{"compound": "NiPt", "space_group": "Pmma", "method": "r2SCAN meta-GGA", "G [GPa]": 56, "elastic modulus [GPa]": 155}
{"compound": "MoGa4", "space_group": "Cmmm", "method": "r2SCAN meta-GGA", "remark": "the magnetic order is undecided", "total magnetic moment per atom [μB/atom]": 0.00}